First-principles data

According to r2SCAN, monoclinic La6As2SbBi3 in C2/m (at a pressure of 1.5 GPa) has a maximum first-shell bond length around lanthanum of 3.307 angstrom and a change in cell volume of -2.484 %.